Simulation summary

Ba2Zn2AsPO (space group Cm) / r2SCAN meta-GGA / electron mass parallel to the b-axis 0.16 mₑ / m_e* (9° from [001]) 0.60 mₑ / electron mass in a direction 9° away from the perpendicular to the b–c plane 0.94 mₑ
scandium monophosphide (space group P6_3/mmc) / r2SCAN meta-GGA / number of 3d electrons per scandium atom in filled states 1.7 / number of 3p electrons per phosphorus atom in filled states 4.1 / band center ε_3p − E_F of occupied P states -2.57 eV